DFT results

Compound; System; Functional; Remark; Result
hydroxylated monoclinic HfO2(001) surface (7.6 bridging OH/nm²); "surface O atom (bonded to 2 Hf, and to Hf of the adsorbate; accepting an H bond from O; 0.2 Å below the adsorbate-free surface's top heavy atom) beside intact adsorbed HfCp(NMe2)3, coverage 0.95 per nm²"; r²SCAN on r²SCAN+rVV10 geometries; "partly dissociated, with a bond stretched by over 18%; at best metastable, as a reacted form is lower"; "ground-state partial charge on O from Bader analysis -1.32 e; Bader charge on O in the core-hole state, including the charge of the hole -0.81 e"
monoclinic zirconia; germanium-hafnium pair (GeZr–HfZr), charge -2, atom: O with 1 Ge at 2.03 Å, 1 Zr at 2.05 Å and 1 Hf at 2.07 Å, 2.0 Å from the defect; DFT (r2SCAN); -; "ground-state q_Bader(O) -1.31 e; change in O Bader charge relative to the perfect crystal -0.01 e"